gaseous P(SiMe3)Cl2, name: dichloro(trimethylsilyl)phosphine; binary-encounter-Bethe (BEB) theory on G0W0 levels//ωB97X-D3(BJ) (remark: not checked against measurements); Maxwellian electron-impact ionization rate coefficient at T_e = 2 eV 6.3e-16 m³/s; Maxwellian electron-impact ionization rate coefficient at T_e = 3 eV 5.1e-15 m³/s; Maxwellian electron-impact ionization rate coefficient at T_e = 5 eV 3.4e-14 m³/s; Maxwellian electron-impact ionization rate coefficient at T_e = 10 eV 1.7e-13 m³/s
reaction SiH3N(CH3)2* → N(CH3)2* + SiH3* on Si-terminated NiSi2(111) precovered with 3.5 N(CH3)2 per nm², 1.15 nm² of surface per periodic cell; r²SCAN+rVV10//rev-vdW-DF2 (remark: the same calculation in rev-vdW-DF2 missed its lab check on clean surfaces' barriers; the layer rearranges into a higher form than its reference, and a lower one may exist; it binds differently on the clean surface; the clean surface's value is doubtful); transition-state destabilization relative to the clean surface, both energies referenced to the gas (positive = less stable) 1.51 eV
BAs [F-43m], under a constant hydrostatic tension of 2 GPa, in tension along [111], other stresses relaxed, stress and strain counted from the hydrostatic state; RPBE; true stress σ at a tensile strain of 13.8% 22.5 GPa; true stress σ at a tensile strain of 15% 22.4 GPa; true stress σ at a tensile strain of 15.6% 21.8 GPa; true stress σ at a tensile strain of 16.2% 21.3 GPa; true stress σ at a tensile strain of 17.5% 19.4 GPa
amorphous Ga2O3, O atom (bonded to 3 Ga; 2.52 Å from the defect) at an O vacancy (charge 0; the missing O was bonded to 3 Ga; nearest metals Ga at 1.6 Å, Ga at 1.8 Å, Ga at 2.1 Å, Ga at 3.1 Å and Ga at 3.3 Å); DFT (r2SCAN) (remark: such values missed their lab check; a learned potential made the glass); ¹⁷O quadrupolar coupling constant C_Q 5.99 MHz; EFG asymmetry parameter η 0.31
(V_O + 2H) defect near the interface of Si4O5N2 with the Si(001) substrate, 4.7 Å deep in a-Si4O5N2, measured from interface 1; hybrid DFT (HSE06) (remark: one site in one model; one charge is only metastable; the passivant doesn't stay bonded at the defect; the defect moves or rebonds away from this site; its rebonding leaves an atom further out short of a bond; its depth differs with its charge; this method missed its lab check); Fermi energy relative to the Si VBM at which charge states +4 and 0 are equally stable -1.25 eV
reaction acac* → CH3C(CH)O* + CH3CO* on Ir(100), acac: acetylacetonate; rev-vdW-DF2; length of the breaking C-C bond at the TS 1.95 Å; absolute value of the transition-state imaginary frequency, frozen slab 256 cm-1; q_Bader(ads) at the TS -0.69 e; ZPE difference between transition state and initial state -0.04 eV
clean (101)-oriented anatase-type TiO2 surface, surface Ti atom (bonded to 5 O, and to O of the adsorbate; 0.7 Å below the adsorbate-free surface's top heavy atom) beside intact adsorbed hexafluoroacetylacetone (enol), adsorption density 0.86 nm⁻²; HSE06 ΔSCF on r²SCAN+rVV10 geometries (remark: its lab check passed, but had no case like this; its calibration, in a metal, may not carry over; at best metastable, as a reacted form is lower; less sure, as electrons probably drifted into a level that the hole pulls down; less sure for a transition metal in a compound); Ti 2p3/2 binding energy (referenced to the vacuum level of the adsorbate-free surface, calibrated to one measured line) 463.65 eV
amorphous In-Ga-Zn oxide (In:Ga:Zn = 1:4:1), O atom (bonded to 2 Ga and 1 Zn; 3.32 Å from the defect) at interstitial H (charge -1; as a hydroxyl; nearest metals Ga at 2.4 Å, In at 2.7 Å, Ga at 3.0 Å, Ga at 3.3 Å and Ga at 3.4 Å); LAK on r²SCAN geometries (remark: such values missed their lab check; a learned potential made the glass; metals trap two of the electrons, and in HSE06 such forms are almost never as stable as charge +1; includes a lasting rearrangement of the glass); ¹⁷O quadrupolar coupling constant C_Q 4.43 MHz
Se-site-doped 2H-WSe2 (P63/mmc) with an atomic ratio N/(Se + N) of 1% (3.2×10²⁰ cm⁻³), ordered uncharged dopants in a bulk layered crystal, r2SCAN+rVV10-optimized lattice of the undoped material, spin-orbit effects ignored; r²SCAN on r²SCAN+rVV10 geometries (remark: not checked against measurements; its carriers are neither clearly free nor bound; the valence band edge is ill-defined); shift of the lowest minority-spin VBM-derived level upon doping -0.285 eV; minority-spin spectral weight carried by the lowest level arising from the splitting of the valence band maximum (VBM) 31 %; doping-induced energy shift of the second-lowest VBM sublevel, minority spin 0.189 eV; share of the valence-band-edge spectral weight in its second-lowest split component (minority spin) 66 %
4H-SiC [P63mc], Mg on Si's site next to Ti on Si's site, 4H polytype, charge -2, on the Si site with 4 C at 1.88 to 1.89 Å, atom: C with 2 Si at 1.80 to 1.81 Å, 1 Ti at 1.91 Å and 1 Mg at 2.09 Å, 1.9 Å from the defect; DFT (r2SCAN); ground-state q_Bader(C) -2.40 e; C Bader charge variation ΔQ with respect to the perfect lattice 0.33 e
gas-phase ligand-exchange reaction WH(O)Cl3 + AlH3 → WH2(O)Cl2 + AlH2Cl; PBE0-D3(BJ)//ωB97X-D3(BJ) (remark: not checked against measurements); ΔH_r(T = 298 K) -89.8 kJ mol⁻¹
non-crystalline In2O3, In atom (bonded to 4 O; 3.65 Å from the defect) at an O vacancy with one H 2.6 Å away (charge -1; as H on metal; the missing O was bonded to 4 In; the metals nearest to the vacant site are In at 1.8 Å, In at 2.1 Å, In at 2.3 Å, In at 3.0 Å and In at 3.9 Å); DFT (r2SCAN) (remark: such values missed their lab check, which had only other elements; a learned potential made the glass; it may ionize in a larger cell; metals trap two of the electrons, and in HSE06 such forms are almost never as stable as charge +1); nuclear quadrupole interaction constant C_Q(¹¹⁵In) 388 MHz; EFG asymmetry parameter η 0.31